First-principles data

HISS predicts that C on N's site with added H near the interface of Si3N4 on the polar faces of GaN (Ga-face GaN(0001)/Si3N4, interface no. 1, 1.4 Å on the GaN side) (remark: one site in one model; shallow levels aren't counted; its depth differs with its charge) has a stable charge across the gap of GaN of 0.00 e.